The (101) surface of HfZr4C4 in I4/m (11.8 Å film) was studied in r²SCAN+SOC (remark: doubtful: it includes the strain energy of another functional's geometry), where its specific surface energy equals 2.44 J/m².

Within DFT (r2SCAN), a neutral vacancy on the aluminum sublattice (site 1 of 3) in ordered Sc₀.₅Al₀.₅N in P4mm (48 atoms/cell) (remark: doubtful: the moment doesn't fit the electron count, so bands are partly filled on this k-mesh) is found to have a M_tot per cell of 1.157 μ_B and a largest local spin magnetic moment μ_spin of 0.164 μ_B.

Within hybrid DFT (HSE06), Hf₂PtGa₂ in C2/m is found to have a D(E) averaged from about 0.2 eV below to about 0.2 eV above E_F of 0.555 states/eV per atom.

A neutral In interstitial in In3GaAl3N7 in R3m (42-atom cell) was studied in hybrid DFT (HSE06), where its M_tot per cell equals 1 μ_B and its largest local spin magnetic moment μ_spin equals 0.137 μ_B.

A neutral Ag-on-Ga antisite (4-fold site) in Sr2Au4AgGa3 in C222 (30-atom cell, from the pure elements) was studied in DFT (PBEsol), where its defect formation energy equals 0.42 eV.

Within hybrid DFT (HSE06), Rb₂K₂BeAs₂(112̄0) in R3̄m (thickness t = 8.5 Å) is found to have a calculated E_g^dir of 0.686 eV.

chalcopyrite AgInTe₂ was studied in DFT (r2SCAN), where its cell parameter a equals 6.519 angstrom and its cell length c equals 12.84 angstrom. In experiments on AgInTe2 (I-42d), a = 6.43, c = 12.64 Å (chalcopyrite, polycrystal, X-ray powder diffraction).

Within rev-vdW-DF2, Ti2Pt3Zn2 in R-3m is found to have a D(E) averaged from about 0.4 eV below to about 0.4 eV above E_F of 0.562 states/eV per atom.

Within DFT (PBEsol), Hf₂CuGa₂(100) in P4/mbm (thickness t = 12.7 Å) is found to have a workfunction of 4.03 eV.

A platinum-on-iridium substitution in IrSb in P6₃/mmc (on 1 of 24 sublattice sites) was studied in optB86b-vdW, where its D(E) averaged from about 0.4 eV below to about 0.4 eV above E_F equals 0.487 states/eV per atom.

Within r²SCAN+SOC, Pd₃Al(101) in I4/mcm (thickness t = 8.9 Å) is found to have a workfunction of 4.79 eV.

Within r²SCAN+SOC, Ba₂Se₃(010) in P1̄ (thickness t = 19.6 Å) is found to have a calculated band gap E_g of 1.74 eV.

A lead-on-gallium substitution in LaPd₄Ga in Cmmm (on 1 of 6 sublattice sites) was studied in DFT (LDA), where its D(E) averaged from about 0.4 eV below to about 0.4 eV above E_F equals 0.382 states/eV per atom.

A tantalum-on-molybdenum substitution in MoPd₆Al in P4/mmm (on 1 of 4 sublattice sites) was studied in MACE-MPA-0 (machine-learned potential), where its substitution energy equals -1.97 eV.

Zr2CoGa in P21/m was studied in DFT (r2SCAN), where its formation energy from the elements equals -0.45 eV/atom.

BaSrCrO₄(110) in P2₁/m (thickness t = 8.0 Å) was studied in HSEsol, where its largest local spin magnetic moment μ_spin equals 1.627 μ_B.